crystal; space group; theory; E_form [eV/atom]
Cd2Pb2AsP2Sb; No. 5; PET-MAD-S 1.6 (machine-learned potential); 0.01